First-principles data

Crystal  Symmetry  Case  Theory  Volume [Å³/atom]
KLiTlAs  #160  -  r2SCAN  28.3
TiSn$_3$S$_6$Se$_2$  #5  -0.8% equibiaxial strain in (100)  PET-OMat-S (machine-learned potential)  24.1
AuSnP  #5  -  PBEsol  22.2
Ta2NbMo3  I4/mmm  -0.75% biaxial strain in the (001) plane  PBEsol  16.2